First-principles data

With r²SCAN+rVV10, we obtain for the reaction Al-O + HBr → Al-Br + H-O of one molecule with one Al-O bond in amorphous phase of Al₂O₃ (product side, one reacting bond of 1.88 Å picked for a low-energy TS, attacked Al centre bearing 5 O, departing O bearing 3 Al at 94° and 131° to the reacting bond) (remark: a learned potential made the glass; other bonds change too; the molecule falls apart with no barrier; the attacked bond doesn't fully break) a distance from the attacked Al to the leaving O of 2.29 Å, a distance from the attacked Al to the molecule's Br of 2.64 Å, a distance from the molecule's Br to the transferred H of 2.33 Å and a distance from the leaving O to the transferred H of 0.98 Å.